Ag3SbS4 (space group I-42m) was studied in r²SCAN + spin-orbit coupling, where its r2SCAN gap with the coupling equals 0.46 eV.